First-principles data

r2SCAN shifted to the HSE06 gap run on LiAsSe2 (Cc) finished: RI at 589 nm (along b) = 3.16, refractive index n at 44° from [100] (λ = 589 nm) = 3.16, refractive index n for 589 nm light polarised at 21° to the c axis = 3.79
r2SCAN shifted to the HSE06 gap run on F6 K5 Rb1 (C2/m, #12) finished: n∞ = 1.40, high-frequency dielectric constant = 1.96, RI at 589 nm = 1.41, static electronic birefringence = 0.000, birefringence at a wavelength of 589 nm = 0.000, Abbe number = 99